Q: What does RPBE give for AlGaIn2P4 (Cm, No. 8) (remark: doubtful: it includes the strain energy of another functional's geometry)?
A: The energy of mixing ΔE_mix (reference states: InGaP2 and InAlP2, both in space group P3m1) is 0.875 meV/atom.

Task: estimate the r2SCAN result for the β-Mn2O7V2(110) surface (15.3 Å film).
Answer: magnetization M 0.91 μB per atom

Task: estimate the PBE result for the (001) surface of CoCu3 (C2/c) (5.3 Å film).
Answer: density of electronic states g(E) within roughly 0.2 eV on either side of the Fermi level 0.888 states/eV per atom, spin polarization ratio near the Fermi energy -69.65 % and maximum spin magnetic moment on a single atom 1.706 Bohr magnetons

Q: What does EAM (force field) give for Co2NiPt3 (C2/m, No. 12) (remark: without LO-TO splitting)?
A: The ω_max(Γ) is 253 1/cm.

Experimentally, bulk CoTa2 (C16, I4/mcm) has a band gap of 0 eV (a metal, no gap).
Q: What does PBE give for the CoTa2(101) surface (I4/mcm, No. 140) (9.7 Å film)?
A: The calculated energy band gap is 0.00 eV.

Q: What does GFN1-xTB (tight binding) give for GeHfN8Si4 (I-4, No. 82)?
A: The volume per atom is 11.3 Å^3/atom.

Task: estimate the LDA result for the Hg2SeTe4Zn3(010) surface (Imm2, No. 44) (8.7 Å film).
Answer: valence band maximum below the vacuum level 5.05 eV

Task: estimate the r2SCAN result for the (11-20) surface of VWCN (R3m) (4.6 Å film) (remark: doubtful: it includes the strain energy of another functional's geometry).
Answer: surface energy per unit area 2.59 J/m^2

Task: estimate the PBEsol result for a neutral yttrium monovacancy (V(Y)) (16-fold site) in FSi2Y3 (P-4m2, No. 115) (24-atom cell).
Answer: largest host-atom relaxation distance 0.720 Å

Task: estimate the PBE result for the AlGaPSb(11-20) surface (P3m1, No. 156) (4.1 Å film).
Answer: valence band maximum below the vacuum level 5.26 eV

Task: estimate the PBEsol result for a neutral yttrium-on-tantalum antisite (Y(Ta)) in M'-type O4TaY (24-atom cell).
Answer: total spin magnetic moment of the cell 2 Bohr magnetons and maximum spin magnetic moment on a single atom 0.410 Bohr magnetons

Task: estimate the PBE result for a thin (001)-oriented layer of AuCuSn (about 13 Å thick ({001} on the underlying tetragonal axes), with Pb for the outermost Sn) (remark: doubtful).
Answer: density of electronic states g(E) within roughly 0.2 eV on either side of the Fermi level 0.420 states/eV per atom

Q: What does PBEsol give for an antimony dopant on a molybdenum site (Sb(Mo)) in MoN4NbTi2 (P-3m1, No. 164) (1 in 4)?
A: The substitution energy is 5.07 eV.

Task: estimate the PBEsol result for the C2ScTa(11-20) surface (R-3m, No. 166) (6.4 Å film).
Answer: WF 3.25 eV

Q: What does PBEsol give for Al3Ga3La2Pd3Pt (P3m1, No. 156)?
A: The ΔHf is -0.85 eV per atom.

Q: What does rev-vdW-DF2 give for a 2D slab of Bi2GeTe4 (R3m, No. 160) (2 layers)?
A: The average distance from each atom to its closest neighbor is 3.035 Å, the separation of the outermost nuclei along the surface normal is 25.31 Å and the average spacing between neighboring layers is 14.04 Å.